First-principles data

Q: What does r²SCAN+rVV10 give for ZrO$_2$:Sn (6.25 cat%) in the monoclinic P21/c phase (epitaxially strained to the (111) plane of the polar phase at 0% biaxial strain, in its own lowest-energy orientation, single Zr$_{30}$Sn$_2$O$_{64}$ SQS) (remark: the monoclinic phase is strongly distorted)?
A: The Bader charge of Sn (average) is 2.59 e, the Bader charge of Zr (average) is 2.69 e and the Bader charge of O (average) is -1.34 e.

Task: estimate the ωB97M-V/SMD//B3LYP-D4 result for the fourth intermediate in the aqueous cleavage of the Si-N bond of Si(NHSiH3)(NH2)2-NH2 (a cluster model of silicon nitride) by H3PO4 (3 further explicit waters, etchant at 1 mol/L, associative path; at this point: adduct).
Answer: Wiberg index of the Si–O bond just formed 0.79

Q: What does ωB97M-V/SMD//B3LYP-D4 with no outer waters give for the aqueous conversion of [Al(C8H4O4)(H2O)4]⁺ (octahedral, singlet, ligand bound by 2 carboxyl O) to [Al(C8H5O4)(OH)(H2O)4]⁺ (octahedral, singlet, ligand bound by 1 carboxyl O, protonated at carboxyl O) (balanced by liquid water; ligand, in any protonation state: phthalate) (remark: not checked against measurements)?
A: The standard Gibbs energy difference (products − reactants) at 25 °C is 13.5 kJ mol⁻¹.

Task: estimate the DFT-r2SCAN result for an In atom (bonded to 6 O; to 5 O without the defect; 3.92 Å from the defect) at an O vacancy holding two H (charge +2; as one H on metal and a hydroxyl; the missing O was bonded to 4 In; nearest metals In at 2.2 Å, In at 2.2 Å, In at 2.2 Å, In at 2.7 Å and In at 3.8 Å) in amorphous In-Ga mixed oxide with a molar In-to-Ga ratio of 3:1 (remark: not checked against measurements; a learned potential made the glass; without the cell's charged background, about 0.2 eV higher per unit of positive charge; with the core hole its sign may differ).
Answer: initial-state ΔBE(In 1s) vs. the In mean in the defect-free film 0.26 eV and initial-state In 1s core-level binding energy shift relative to the same atom in the defect-free structure 0.03 eV

Q: What does r²SCAN+rVV10 give for CF$_2$ adsorbate on Si–H-functionalized α-cristobalite SiO$_2$(101) (Si–H: 4.9 nm⁻²) (adsorbed as the whole molecule, 0.61 per square nanometre) (remark: at best metastable, as a reacted form is lower in r2SCAN+rVV10)?
A: The net QTAIM charge of the adsorbate is 0.00 e and the vacuum level shift ΔE$_{vac}$ due to adsorption is -0.08 eV.

Q: What does r²SCAN + T-matrix and Boltzmann transport give for F$_\text{i}$ in monoclinic HfO$_2$ [No. 14] (-1 charge state, 1 × 10²⁰ defects per cm³, excluding scattering by free carriers, isotropic average) (remark: this method missed its lab check on dopants that give free carriers; the defect's scattering is probably a little low; the host's anharmonic force constants fit less well than usual)?
A: The loss of lattice thermal conductivity (LTC) at 300 K is 20 % and the 300 K thermal resistivity rise due to defects is 19 m K/kW.

Q: What does optB88-vdW//rev-vdW-DF2 give for CH$_2$CHCH$_2$-precovered Ir(111) (2.9 CH$_2$CHCH$_2$ per nm²) with adsorbed COOH (periodic surface cell of 1.03 square nanometres) (remark: the same calculation in rev-vdW-DF2 missed its lab check on clean surfaces)?
A: The ΔE$_f$ (vs. H$_2$O(g), CH$_4$(g), H$_2$(g)) is 1.04 eV and the change in adsorbate binding energy from the clean surface (positive = weakened, negative = strengthened) is 0.06 eV.

Q: What does ωB97M-V/C-PCM//B3LYP-D4 give for the aqueous cleavage of the Si-O bond of Si(OSiH3)(OH)2-OH (a cluster model of SiO2) by HO2⁻ (keeping its O-O bond) (3 further explicit waters, etchant at 1 mol/L, associative path) (remark: this method missed its lab check; the change with temperature is unreliable)?
A: The log10 of the reaction rate per bond in 1/s from the Eyring equation at 80 °C with 1 M etchant is 2.0.

Q: What does ωB97M-V/SMD//B3LYP-D4 give for the first intermediate in the aqueous cleavage of the B-O bond of BF2-OSi(OH)3 (a cluster model of borosilicate glass) by HF with H3PO4 (3 further explicit waters, etchant at 1 mol/L, its parts already together, associative path; at this point: adduct)?
A: The B-O Wiberg bond order (bond to the leaving group) is 0.73, the charge of the central B in Knizia's intrinsic atomic orbital scheme is 1.06 e and the IAO partial charge of the leaving oxygen atom is -0.90 e.

Q: What does DD-PBE0 on HSE06 geometries give for Ag on Si's site in zinc-blende SiGe [F-43m] (an ordered alloy, charge 0, spin 1/2, about Cs symmetry, nucleus: Ag with 4 Ge at 2.47 to 2.54 Å, part of the defect, 2.53 Å from the atom with the most spin) (remark: not the lowest state that a search found; not HSE06's ground state; may be spin-contaminated; sensitive to the k-mesh)?
A: The atomic spin population (Voronoi partitioning) is 0.129 electrons.

Q: What does DFT-r2SCAN give for an O atom (bonded to 4 Zn; 3.35 Å from the defect) at an O vacancy holding one H (charge -1; as H on metal; the missing O was bonded to 1 In, 1 Ga and 2 Zn; nearest metals Zn at 1.5 Å, Ga at 1.7 Å, Zn at 2.0 Å, In at 2.6 Å and Ga at 3.5 Å) in a-InGaZnO (In:Ga:Zn = 1:3:6) (remark: such values missed their lab check; a learned potential made the glass; metals trap two of the electrons, and in HSE06 such forms are almost never as stable as charge +1)?
A: The nuclear quadrupole coupling constant C_Q of ¹⁷O is 1.55 MHz and the EFG asymmetry parameter η is 0.86.

Q: What does r²SCAN ΔSCF on r²SCAN+rVV10 geometries give for a Si atom (bonded to O and 3 C) of intact adsorbed SiMe3(OH) on bare Mo(110) (coverage 0.89 per nm²) (remark: not checked against measurements; the hole is probably overscreened in this small cell)?
A: The core-level Si 2p3/2 binding-energy shift (relative to Si bonded to O and 3 C in gaseous SiMe3(OH), after adding the adsorbate-free surface's work function) is -0.21 eV and the final-state (screening) part of the Si 2p3/2 shift (relative to Si bonded to O and 3 C in gaseous SiMe3(OH), after adding the adsorbate-free surface's work function) is -1.80 eV.

Q: What does DFT-r2SCAN give for Si$_3$Ge (space group P-4m2) in which Zn replaces 2.08% of the Si atoms (7.5×10²⁰ cm⁻³) (long-range-ordered alloy, q = 0 dopant with periodic images, nearest neighbors 2 Si and 2 Ge, r2SCAN lattice of the undoped host, site point group mm2, no SOC) (remark: the same calculation in HSE06 missed its lab check; another form is close in energy, and other methods may prefer it; the mass is rough, as the band is strongly mixed)?
A: The optical effective mass of holes m*$_{opt}$ is 0.420 m_0 and the unscreened Drude plasma energy is 2.23 eV.

Q: What does HSE06 on r²SCAN geometries give for an O atom (bonded to 4 Zn; 2.93 Å from the defect) at an O vacancy holding two H (charge +2; as one H on metal and a hydroxyl; the missing O was bonded to 4 Zn; nearest metals Zn at 1.7 Å, Zn at 2.0 Å, Zn at 2.2 Å, Zn at 2.6 Å and In at 3.1 Å) in amorphous In-Zn mixed oxide with a molar In-to-Zn ratio of 1:5 (remark: such values missed their lab check; a learned potential made the glass; includes a lasting rearrangement of the glass; the sign means little, as η is near 1)?
A: The nuclear quadrupole coupling constant C_Q of ¹⁷O is 2.21 MHz.

Task: estimate the PW6B95-D3(BJ)//ωB97X-D3(BJ) result for the gas-phase insertion pathway from PtCl2(CO)2 + SiHCl to Pt(SiHCl2)Cl(CO)2 (remark: the same calculation in ωB97M-V missed its lab check on transition metals' reaction enthalpies).
Answer: enthalpy of reaction at 298 K -311.4 kJ mol⁻¹

Task: estimate the BEEF-vdW on rescaled rev-vdW-DF2 geometries result for substitutional Sc at a top-layer Si site of Co/Si-terminated CoSi(100) (remark: the same calculation in rev-vdW-DF2 missed its lab check on pure metals; the clean slab may be magnetic).
Answer: substitutional formation energy E$_{form}$ (Sc supplied by solid scandium, Si removed to solid silicon) -0.26 eV

Q: What does HSE06 on r²SCAN geometries give for an O atom (bonded to 3 Ga at 1.84 to 2.00 Å) (the highest in coupling of 3 such) in amorphous Ga2O3 (defect-free, quenched sample 6) (remark: such values missed their lab check; a learned potential made the glass)?
A: The nuclear quadrupole coupling constant C_Q of ¹⁷O is 6.32 MHz.

Task: estimate the HISS result for a near-interface oxygen vacancy in the Al$_2$O$_3$/In-terminated InP(001) stack (0.1 Å into the amorphous Al2O3 from interface 1, the upper cation-terminated (001) face of InP against Al2O3, at a site bonded to 1 Al + 2 In) (remark: one site in one model; a metastable level in HSE06; includes a wider rearrangement of the stack; not converged with the cell's size; a lower structure may be missing; the same calculation in HSE06 missed its lab check).
Answer: +2/+1 trap level above the InP valence band edge 0.77 eV

Q: What does r²SCAN + Landauer transport give for a CsCl-type RuAl bicrystal with Mn-for-Al substitution at its Σ5 (210)[001] symmetric tilt boundary (with 2.51 solute atoms per square nanometre) (remark: this method missed its lab check on pure metals' clean boundaries; what a magnetic solute adds depends strongly on the functional; may not be converged)?
A: The Δγ$_{GB}$ (specific resistance change from the clean GB) is 0.17 fΩ m², the ASR (area-specific resistance) is 1.98 fΩ m², the ⟨R⟩, average electron reflection probability is 72.6 % and the area-normalised Landauer conductance, G/A is 0.3663 ×10¹⁵ S/m².

Q: What does ωB97M-V/SMD//B3LYP-D4 give for the intermediate in the aqueous oxidation of the Si-H bond of SiH(SiH3)2-H (a cluster model of silicon) by HO2⁻ (4 further explicit waters, etchant at 1 mol/L, multistep oxidation; at this point: adduct)?
A: The Si-H Wiberg bond order (bond to the leaving group) is 0.91, the charge of the central Si in Knizia's intrinsic atomic orbital scheme is 0.38 e, the IAO partial charge of the leaving hydrogen atom is -0.16 e and the Wiberg index of the Si–O bond just formed is 0.32.

Task: estimate the ωB97X-D3(BJ) result for the gas-phase silylation TS for BBr$_3$ + SiH$_2$Cl$_2$ → BBr$_2$SiHCl$_2$ + HBr (singlet pathway).
Answer: abs(ν$_{imag}$) 673 1/cm, length of the additional B-H bond between the two reactants 1.45 angstrom, Mayer bond index of the additional B–H bond joining the two reactants 0.23 and Hirshfeld group charge Q of the atoms originating from the first reactant -0.10 e

Q: What does HSE06 on r²SCAN geometries give for an In atom (bonded to 5 O; 2.91 Å from the defect) at an O vacancy holding one H (charge -1; as H on metal; the missing O was bonded to 2 In, 1 Ga and 1 Zn; nearest metals Zn at 2.0 Å, Ga at 2.1 Å, In at 2.3 Å, In at 2.5 Å and In at 3.2 Å) in a-InGaZnO (In:Ga:Zn = 3:1:1) (remark: such values missed their lab check, which had only other elements; a learned potential made the glass; it may ionize in a larger cell; metals trap two of the electrons, and in HSE06 such forms are almost never as stable as charge +1)?
A: The nuclear quadrupole interaction constant C_Q(¹¹⁵In) is -110 MHz.

Task: estimate the harmonic transition-state theory on r²SCAN+rVV10//rev-vdW-DF2 result for RhH(CO)$_4$* → Rh(CO)$_4$* + H* on Rh(111) precovered with 6.0 CO/nm² (periodic surface cell of 1.01 square nanometres) (remark: the same calculation in rev-vdW-DF2 missed its lab check on clean surfaces' barriers; a ligand is bound by another atom than usual; the layer rearranges into a higher form than its reference, and a lower one may exist; the slab's lower magnetic state isn't used).
Answer: log10 of the backward rate constant in site⁻¹ s⁻¹ at 300 °C and unit coverages 3.9

Task: estimate the r²SCAN+rVV10 result for Zr substituting for S in free-standing monolayer 2H-WS$_2$ (remark: a lower bound, as the guest's own compounds aren't counted; not checked against measurements).
Answer: E$_f$(q = 0), W-rich, μ_Zr = μ(hcp Zr) 1.49 eV and E$_f$(q = 0), S-rich, μ_Zr = μ(hcp Zr) 2.77 eV

Task: estimate the ωB97M-V/SMD//B3LYP-D4 result for H$_2$O$_2$/HCl oxidation of the Ge-Ge bond in GeH(GeH$_3$)$_2$-GeH$_3$, a cluster model of germanium, in water (one-step oxidation by 1 molar preassociated etchant with 3 added explicit waters) (remark: this method missed its lab check; the change with temperature is unreliable; probably too high, as this functional overestimates saddles with a long O-O bond; ωB97M-V's barriers for Ge and SiGe are far above those from measured etch rates).
Answer: maximum Gibbs energy rise from the reactants or any minimum to a later transition state at 80 °C 160.4 kJ mol⁻¹ and log10 of the Eyring rate constant per bond (s⁻¹) at 80 °C and 1 M preassociated etchant -10.9

Task: estimate the optB86b-vdW on r²SCAN geometries result for Ni migration by the vacancy mechanism in TiSi2 [Cmcm] (on Ti's site, paired with a vacancy of Ti, axes a < c < b) (remark: not checked against measurements).
Answer: vacancy–solute binding energy, positive for attraction 0.07 eV

Task: estimate the HSE06 on r²SCAN+rVV10 geometries result for HfO$_2$:(Al,Mo) in the polar Pca2₁ phase, on 12.5% and 6.25% of cation sites respectively (zero stress, single Hf$_{26}$Al$_4$Mo$_2$O$_{64}$ SQS, homogeneous polarization switching via Pbcm, O ions crossing the cation planes).
Answer: calculated band gap (at the transition state) 2.3 eV

Q: What does r²SCAN+rVV10 give for the band of the Al-O stretch of OH bonded to two Al and Mo (mixed with the Al-O stretch of O bonded to two Al and Mo; one mode per cell) at the reacting site after the step O-H* + O-MoF5* → (O)2MoF4* + HF (earlier: MoF6 binds at O-H and loses F as HF) on hydroxylated α-Al2O3(0001), with 15.3 bridging OH per nm² (1.4 nm² cell) (remark: the product may have lower forms)?
A: The mean bond length ⟨r⟩ of the stretching bonds is 1.836 angstrom and the Cartesian IFC between the bonded atoms in the bond direction is 9.4 eV/Å².

Task: estimate the rev-vdW-DF2 result for the band of the scissor of NH2 bonded to Hf and Si (2 modes per cell) at the reacting site after the step N-H* + N-HfCl3* → (N)2HfCl2* + HCl (earlier: HfCl4 binds at N-H and loses Cl as HCl) on β-Si$_3$N$_4$(0001) with surface densities of 6.0 nm⁻² for NH$_2$ and 6.0 nm⁻² for NH (slab model with a cell area of 1.5 nm²) (remark: not checked against measurements; the product may have lower forms).
Answer: infrared band strength per cell for out-of-plane polarisation 38 km/mol

Task: estimate the DFT-r2SCAN result for vacancy-mediated migration of yttrium in hexagonal AlTi$_2$C [No. 194] (occupying the Al lattice site, associated with a missing Al atom) (remark: not checked against measurements).
Answer: vacancy–solute binding energy, positive for attraction -0.02 eV

Task: estimate the r²SCAN+rVV10 result for a shorted capacitor of tetragonal (P4mm) PbTiO3 (001) between RuO2-ended SrRuO3(001) electrodes (17 cation planes thick, ending in PbO, cubic perovskite SrRuO3 strained to fit the film, abrupt single-domain model, with Ca in place of all the outermost cations at its top interface, at the bottom electrode) (remark: this method missed its lab check; sensitive to spin; a band edge is near the Fermi level in r2SCAN+rVV10, so carriers may spill into the film; includes any change in the interface's bonding).
Answer: electron barrier change ΔΦ$_n$ upon polarization switching (away from the electrode minus toward it) 1.18 eV and effective electrode screening length (λ$_{eff}$) 0.086 angstrom

Task: estimate the r²SCAN+rVV10 with HSE06 band edges result for Ni on Mo's site in 2H-MoSe2 [P63/mmc] (with the pure elements as reservoirs) (remark: not checked against measurements).
Answer: defect formation enthalpy with the Fermi energy at midgap 3.79 eV and lowest-formation-energy charge state at midgap -1 e